Computed values

Y7V8O24 (P1) | r2SCAN | maximum atomic magnetic moment μ_max 1.41 μB | magnetization 0.00 T | magnetic energy difference ΔE = E_other − E_FM (lowest-energy other order) -4 meV per magnetic atom
Ba24Zr3TcO31Cl (P4mm) | r2SCAN | maximum atomic magnetic moment μ_max 2.14 μB | magnetization 0.00 T | magnetic energy difference ΔE = E_other − E_FM (lowest-energy other order) -1 meV per magnetic atom
Mn4NiSb2 (I4/mcm) | r2SCAN | maximum atomic magnetic moment μ_max 3.78 μB | magnetization 1.47 T | unsigned degree of spin polarisation at E_F 99 % | magnetic energy difference ΔE = E_other − E_FM (lowest-energy other order) 23 meV per magnetic atom
Co3Al3Si (R-3m) | r2SCAN | maximum atomic magnetic moment μ_max 0.51 μB | magnetization 0.19 T | unsigned degree of spin polarisation at E_F 20 % | magnetic energy difference ΔE = E_other − E_FM (lowest-energy other order) 12 meV per magnetic atom
Fe7Co16BeSn7P (I4mm) | r2SCAN | maximum atomic magnetic moment μ_max 3.18 μB | magnetization 1.23 T | unsigned degree of spin polarisation at E_F 100 % | magnetic energy difference ΔE = E_other − E_FM (lowest-energy other order) 67 meV per magnetic atom
MnPd6Pb (R-3m) | r2SCAN | maximum atomic magnetic moment μ_max 4.22 μB | magnetization 0.45 T | unsigned degree of spin polarisation at E_F 22 % | magnetic energy difference ΔE = E_other − E_FM (lowest-energy other order) 4 meV per magnetic atom
Co4Ni5Ga (Cmmm) | r2SCAN | maximum atomic magnetic moment μ_max 2.02 μB | magnetization 1.07 T | unsigned degree of spin polarisation at E_F 57 % | magnetic energy difference ΔE = E_other − E_FM (lowest-energy other order) 8.5 meV per magnetic atom
RuNbO4 (I41md) | r2SCAN | maximum atomic magnetic moment μ_max 0.59 μB | magnetization 0.17 T | unsigned degree of spin polarisation at E_F 100 % | magnetic energy difference ΔE = E_other − E_FM (lowest-energy other order) 4.2 meV per magnetic atom
Ge3Mo4N3 (P63/mcm) | r2SCAN | maximum atomic magnetic moment μ_max 0.73 μB | magnetization 0.00 T | unsigned degree of spin polarisation at E_F 0.00 % | magnetic energy difference ΔE = E_other − E_FM (lowest-energy other order) -32.7 meV per magnetic atom
V5O6 (P3_112) | r2SCAN | maximum atomic magnetic moment μ_max 1.89 μB | magnetization 0.00 T | magnetic energy difference ΔE = E_other − E_FM (lowest-energy other order) -270 meV per magnetic atom
Ba11BiCu6W6O36 (P1) | r2SCAN+U | maximum atomic magnetic moment μ_max 0.74 μB | magnetization 0.01 T | magnetic energy difference ΔE = E_other − E_FM (lowest-energy other order) -5 meV per magnetic atom
Ag2Rh2O7 (Fd-3m) | SCAN | maximum atomic magnetic moment μ_max 0.59 μB | magnetization 0.28 T | unsigned degree of spin polarisation at E_F 85 % | magnetic energy difference ΔE = E_other − E_FM (lowest-energy other order) 36 meV per magnetic atom
CuCo5Au6O12 (P-31m) | r2SCAN+U | maximum atomic magnetic moment μ_max 0.89 μB | unsigned degree of spin polarisation at E_F 19 %
Cu2CoGe (Pmmn) | r2SCAN | maximum atomic magnetic moment μ_max 1.33 μB | magnetization 0.00 T | unsigned degree of spin polarisation at E_F 0.00 % | magnetic energy difference ΔE = E_other − E_FM (lowest-energy other order) -26 meV per magnetic atom
CoCrO4 (cobalt(II) chromate) (Cmcm) | r2SCAN+U | maximum atomic magnetic moment μ_max 2.58 μB | magnetization 0.00 T | magnetic energy difference ΔE = E_other − E_FM (lowest-energy other order) -6 meV per magnetic atom
Sc2V2O7 (Fd-3m) | r2SCAN+U | maximum atomic magnetic moment μ_max 0.82 μB | magnetization 0.20 T | magnetic energy difference ΔE = E_other − E_FM (lowest-energy other order) 5 meV per magnetic atom
Co4OsPt3 (P-6m2) | r2SCAN | maximum atomic magnetic moment μ_max 2.21 μB | magnetization 1.04 T | unsigned degree of spin polarisation at E_F 22 % | magnetic energy difference ΔE = E_other − E_FM (lowest-energy other order) 114 meV per magnetic atom
Mg27Ni8TcO36 (P4/mmm) | r2SCAN+U (remark: the magnetic order is undecided) | maximum atomic magnetic moment μ_max 1.66 μB | magnetic energy difference ΔE = E_other − E_FM (lowest-energy other order) -80 meV per magnetic atom
V28O43 (P2) | r2SCAN | maximum atomic magnetic moment μ_max 1.46 μB | magnetization 0.00 T | unsigned degree of spin polarisation at E_F 0.00 % | magnetic energy difference ΔE = E_other − E_FM (lowest-energy other order) -24 meV per magnetic atom
Sc3C2 (P2/m) | r2SCAN (remark: the magnetic order is undecided) | maximum atomic magnetic moment μ_max 0.06 μB | magnetization 0.00 T | unsigned degree of spin polarisation at E_F 0.00 %
Ba4PdSe5 (I4/m) | HSE06 (remark: the magnetic order is undecided) | maximum atomic magnetic moment μ_max 1.01 μB | magnetization 0.00 T
Y2MgCo2 (Immm) | r2SCAN | maximum atomic magnetic moment μ_max 1.29 μB | magnetization 0.00 T | unsigned degree of spin polarisation at E_F 0.00 % | magnetic energy difference ΔE = E_other − E_FM (lowest-energy other order) -61 meV per magnetic atom
VS (vanadium(II) sulfide) (P1) | r2SCAN+rVV10 | maximum atomic magnetic moment μ_max 1.97 μB | magnetization 0.00 T | magnetic energy difference ΔE = E_other − E_FM (lowest-energy other order) -272 meV per magnetic atom
K2NiAs2 (Cmcm) | r2SCAN | maximum atomic magnetic moment μ_max 0.48 μB | magnetization 0.00 T | unsigned degree of spin polarisation at E_F 0.00 % | magnetic energy difference ΔE = E_other − E_FM (lowest-energy other order) -11.8 meV per magnetic atom